DFT results

r²SCAN predicts that Hf3Ru2Ni (space group P4/mmm) has a volume of 17 Å^3/atom. r²SCAN gives a neutral vacancy on the yttrium sublattice in YMnGeO5 (space group P-1) (vs. pure elements, 32 atoms/cell) a formation energy E_f of 10.0 eV. MS-B86bl gives a neutral vacancy on the tellurium sublattice (site 4 of 4) in Zr3SnTe8 (space group P63mc) (supercell size: 24 atoms) a density of states within about 0.4 eV of the Fermi energy of 0.364 states/eV per atom. r2SCAN-L predicts that a neutral B interstitial in Nb3WS8 (space group Cm) (36-atom cell) has a density of states within about 0.4 eV of the Fermi energy of 0.389 states/eV per atom. LAK predicts that Al5B20CN24 (space group P1) has a highest spin magnetic moment among all atomic sites of 0.325 μ_B. r²SCAN gives a neutral yttrium interstitial in Y6Au5Sn (space group Cmmm) (supercell size: 36 atoms) a maximum atomic displacement in the host lattice of 1.376 Å. PET-OMat-S (machine-learned potential) predicts that a nanosheet of Mo4TeSe2S5 has an enthalpy of mixing from the two-dimensional end members Mo2SeS3 and Mo2Te3Se of the same structure type of -5.700 meV atom⁻¹. r²SCAN predicts that a neutral vacancy on the lanthanum sublattice in LaPd5Al2 (space group I4/mmm) (supercell size: 32 atoms) has a density of states within about 0.4 eV of the Fermi energy of 0.328 states/eV per atom. GGA-PBEsol predicts that a neutral yttrium antisite on the indium site in YScInAl (space group P4mm) (vs. pure elements, 32 atoms/cell) has a formation energy E_f of 1.2 eV. PBEsol+D3(BJ) predicts that Ga2Al2SbP3 (space group Pm) (remark: doubtful: it includes the strain energy of another functional's geometry) has a mixing enthalpy with respect to R3m GaAlSb2 and R3m GaAlP2 of 41.77 meV atom⁻¹. rVV10 gives a zirconium atom occupying a niobium lattice site (site 2 of 2) in PtTiNb2S8 (space group P3m1) (1-in-8 replacement) a density of states within about 0.4 eV of the Fermi energy of 0.396 states/eV per atom. r2SCANh gives Th4PNAs2O2 (space group Pm) (remark: doubtful: it includes the strain energy of another functional's geometry) a mixing enthalpy with respect to P2/m Th2NAsO and P2/m Th2PAsO of 65.23 meV atom⁻¹.